DFT results

r2SCAN gives an In atom (bonded to 6 O at 2.15 to 2.34 Å) in amorphous InGaZnO4 (cooled at 3 K/ps) (defect-free, quenched sample 4) (remark: such values missed their lab check, which had only other elements; a learned potential made the glass; the sign means little, as η is near 1) a nuclear quadrupole interaction constant C_Q(¹¹⁵In) of 110 MHz and a ηQ of 0.93.
rev-vdW-DF2 predicts that the band of the skeletal bend at OH bonded to two Hf (mixed with the antisymmetric Hf-O stretch of OH bonded to two Hf; bend of OH bonded to two Hf; one mode per cell) at the reacting site before the step O-H* + HfCl4 → O-HfCl3* + HCl on hydroxylated (001) surface of monoclinic HfO₂ with 7.6 bridging OH groups per nm² (lateral cell size 1.1 nm²) (remark: not checked against measurements; less sure, as it couples to atoms that were held) has an IIR per cell (E ⊥ surface) of 5.1 km/mol.
DD-PBE0 predicts that the N_O defect in a-In-Zn-O (In/Zn = 1/5) (at an O site with original bond lengths of 1.96, 1.98 and 2.00 Å (Zn–O) and 2.23 Å (In–O)) (remark: a learned potential made the glass; not checked against measurements, and a related check on crystals missed; a single hole may be bound too weakly; one site in one model) has an effective correlation energy U of 0.36 eV.
r2SCAN+rVV10 gives Mo(C₆H₆)₂/Cu(111), clean surface (non-dissociative adsorption, θ = 1.14 nm⁻²) a sum of the net atomic Bader charges over the adsorbate of 0.16 e and a ΔΦ of -1.60 eV.
HSE06 predicts that a Feᵢ center in corundum-type Ga₂O₃ (remark: a lower state may be missing; this method missed its lab check on levels) has a zero-phonon line for electron capture in charge state +3 of 2.58 eV, a dFC (electron capture, initial charge state +3) of 1.06 eV, an average phonon energy ⟨ħω⟩ for electron trapping at a defect of charge +3 of 71 meV, a lower-bound estimate of the Huang–Rhys parameter S for electron trapping in charge state +3 of 15.0, a classical barrier for nonradiative electron capture in the +3 charge state of 0.54 eV and a free-to-bound emission peak (radiative electron capture, initial q = +3) of 1.52 eV.
HISS gives N on Si's site in β-Si3N4 [P63/m] (net spin 0 μB at charge -1 and 1 μB at charge -2) (remark: such barriers missed their lab check, and real ones can be far lower) a classical electron capture barrier at charge -1 from the configuration coordinate diagram of 1.60 eV, a Marcus barrier for conduction-band electron capture by the -1 charge state of 0.80 eV, a classical thermal barrier for hole capture from the 1D configuration-coordinate model, starting charge state -2 of 1.17 eV and a Marcus barrier for valence-band hole capture by the -2 charge state of 0.89 eV.
HSE06 ΔSCF gives a Si atom (bonded to 2 O at 1.61 to 1.65 Å and 2 N at 1.72 to 1.76 Å; 0.4 Å into the amorphous SiO2 from the interface) in a stack of SiO₂/Si₃N₄ (model 2) (remark: atoms' shifts narrowly missed their lab check; one small model of the interface; the frozen core made Si's shifts 12% too large in test molecules; includes this model's interface dipole) a Si 2p core-electron binding energy shift (ΔCEBE), with the a-Si₃N₄ interior average set to zero of 1.02 eV.
transition-state theory on RPBE with r2SCAN+rVV10's prefactor gives a lone Ru adatom on the Ga-alloyed Ta(110) surface, with Ga in 25% of top-layer sites (remark: not checked against measurements; the added element's arrangement is assumed; the prefactor is assumed, and may be tenfold off) an exchange frequency per pathway with a surface atom at 25 °C of 0.090 s⁻¹, an exchange frequency per pathway with a surface atom at 100 °C of 49 s⁻¹, an exchange frequency per pathway with a surface atom at 250 °C of 64000 s⁻¹ and an exchange frequency per pathway with a surface atom at 400 °C of 3.4e+06 s⁻¹.
LAK on r2SCAN geometries predicts that an O atom (bonded to 3 In and 1 Zn; 3.07 Å from the defect) at an O vacancy (charge +2; the missing O was bonded to 3 In and 1 Zn; nearest metals Zn at 2.3 Å, In at 2.3 Å, In at 2.4 Å, In at 2.7 Å and Zn at 3.1 Å) in amorphous In-Ga-Zn-O (In:Ga:Zn = 10:1:1) (remark: such values missed their lab check; a learned potential made the glass) has a C_Q(¹⁷O) of 1.34 MHz.
a collision-limit estimate on r2SCAN-D4//PBE0-D3(BJ) gives the gas-phase reaction MoF3(OH)2 → MoF3(OH) + OH (remark: not checked against measurements) a log10(k∞,max/s⁻¹) at 200 °C of -20.7, a log10(k∞,max/s⁻¹) at 300 °C of -13.8 and a log10(k∞,max/s⁻¹) at 400 °C of -9.0.
r2SCAN gives a Zr_{Zn} center in ZnSe a d_min(Zr–Se), q = +1 of 2.61 Å, a displacement of Zr from the lattice site in charge state +1 of 0.08 Å, a d_min(Zr–Se), q = 0 of 2.62 Å and a displacement of Zr from the lattice site in charge state 0 of 0.01 Å.
CCSD(T)//ωB97X-D3(BJ) gives gaseous InMe3(NH3) (name: amminetrimethylindium) (remark: not checked against measurements; the ion is at best metastable) an anion VDE (anion is a weakly bound complex of fragments) of 1.17 eV.
r2SCAN+rVV10 gives AlCl3 adsorbed on Co(0001), with a full layer of H in fcc hollows (coverage 1.19 per nm², intact) (remark: not checked against measurements; counts from the monomer, though the vapour can be largely dimers) an energy of adsorption, negative when adsorption is favorable of -0.70 eV.
transition-state theory on optB88-vdW//r2SCAN+rVV10 gives HfCl4 adsorbed on a full inhibitor layer of butylphosphonic acid (bound by BuPO3H2 + OH* → PC4H10O3* + H2O; 3.4 per nm²) on amorphous SiO₂ with 4.1 OH/nm² (1.45 nm² slab cell, gas phase at 10 Pa) (remark: not checked against measurements; one patch of a glass that a learned potential made; the slab has a lower form; with estimated vibrations) a log10 of the equilibrium site occupancy (fraction of sites) by the intact molecule at 250 °C, neglecting reactions of 0.0.
ωB97M-V//ωB97X-D3(BJ) predicts that the gas-phase dissociative ionization e⁻ + RuEt → Ru + C2H5⁺ + 2 e⁻ (remark: not checked against measurements; a species has a lower, rearranged form; an atom's spin-orbit lowering may be too small) has a thermochemical onset at 0 K of 10.14 eV.
r2SCAN+rVV10 gives Ce-doped m-HfO₂ (P21/c), 6.25 cat% Ce (in-plane cell vectors of the polar phase's (111) plane scaled by +3% biaxial strain, own orientation of lowest energy, one special quasi-random Hf₃₀Ce₂O₆₄ cell) (remark: not checked against measurements) a ⟨ε^S⟩, static relative permittivity of 19.7, a static ε^S33 in the film frame, long axis at ~55° and twofold axis at ~55° to the film normal, normal within the obtuse monoclinic angle of 20.0, an orientationally averaged ε∞ of 4.84, a smallest principal static relative permittivity, strain-clamped of 16.4, a middle principal static relative permittivity at fixed strain of 20.4 and a largest principal static εr at constant strain of 22.1.